First-principles data

According to LDA, Mg on the Ir site in D019 WIr3 [No. 194] (1 out of 18) has a N(E) within ~0.4 eV of EF of 0.582 states/eV per atom.

According to PBEsol, a neutral Pt-on-Rh antisite in RhPt2B [No. 59] (32 atoms per supercell) has a N(E) within ~0.4 eV of EF of 0.669 states/eV per atom.

At the LDA level, Ru2Rh3Co5 [P3m1] shows a N(E) within ~0.4 eV of EF of 1.306 states/eV per atom, a spin polarization P close to the Fermi level of -0.23 % and a maximum site-projected spin moment of 1.544 μB.

At the MS-PBEl level, a neutral Nb vacancy in NbPdGe [No. 189] (27 atoms per supercell) shows a N(E) within ~0.4 eV of EF of 0.609 states/eV per atom.

According to HSE06, a neutral S vacancy (next to 2 Mo and 1 V) in Mo3VS4Te4 [No. 44] (24 atoms per supercell) has a N(E) within ~0.4 eV of EF of 0.098 states/eV per atom.

According to r2SCAN, a neutral Ga vacancy (next to 6 Cu, 7 Ga and 1 Sc) in ScCu5Ga7 [C2] (26-atom cell) has a N(E) within ~0.4 eV of EF of 0.283 states/eV per atom.

At the TM level, Hf3Ti4N7 [No. 160] shows a N(E) within ~0.4 eV of EF of 0.383 states/eV per atom.

According to vdW-DF-cx, Hf5Co2Au [No. 140] has a N(E) within ~0.4 eV of EF of 0.988 states/eV per atom.

According to r2SCAN+D3(BJ)+SOC, La9Ga4 [No. 87] has a N(E) within ~0.4 eV of EF of 0.941 states/eV per atom.

According to HSEsol, P on the C site in Ti6GaC [No. 148] (1 out of 4) has a N(E) within ~0.4 eV of EF of 0.616 states/eV per atom.

According to PBEsol, MnCo2InN [No. 10] (remark: not the ground state) has a N(E) within ~0.4 eV of EF of 1.001 states/eV per atom, a spin polarization P close to the Fermi level of -23.14 % and a maximum site-projected spin moment of 2.001 μB.

At the TM level, a neutral Ir vacancy (next to 12 Ir) in Ir3Pt [No. 123] (48 atoms per supercell) shows a N(E) within ~0.4 eV of EF of 1.103 states/eV per atom.